DFT results

With r2SCAN, we obtain for B3Be3C3N (#194) a net moment of 0.00 μB/atom.
Calculations on Cd2Ni3S2 (#166) with phonons alone in PBEsol, at 300 K yield a mean free path of electrons at 300 K of 10.7 nm.
With r2SCAN, we obtain for LiO2Sb (#15) an energy of formation of -1.68 eV/atom.
Calculations on AsCaFZn (#166) with r2SCAN+rVV10 yield a computed band gap of 1.43 eV.